According to HSEsol, Sb2GaN2As (space group P3m1) (remark: doubtful) has a harmonic mean of the directional hole effective masses of 0.501 m_e.
According to WC, NiIn2 (space group No. 225) ((001) biaxial strain, ε∥ = +2%, ε⊥ = 0) (remark: without LO-TO splitting) has an ω_max(Γ) of 159 cm⁻¹.
At the HSE06 level, LaRu2B2 (space group No. 70) shows a compression modulus of 184 GPa.
According to PBEsol, BaCN2 (space group No. 166) ((0001) plane strained biaxially by -0.5%) has a calculated lowest direct band-gap energy E_dir of 3.772 eV.